According to DFT (PBEsol), a TaSiC2(11-20) slab (R3m, no. 160) (d_slab = 9.6 Å) has a near-Fermi-level density of states (DOS, window half-width ≈ 0.2 eV) of 0.253 states/eV per atom. At the DFT (PBE) level, a Ge_{P} center (site 1 of 3) in Al4P3Sb (R3m, no. 160) (1 out of 12) (remark: doubtful) shows a total spin moment per cell of 0.015 μB and a highest spin magnetic moment among all atomic sites of 0.001 μB.